Calculated properties

Q: What does sX-LDA give for carbon dioxide (CO₂) (P4₂/mnm, #136) (at p = 0.5 GPa)?
A: The theoretical minimum direct band gap is 8.392 eV.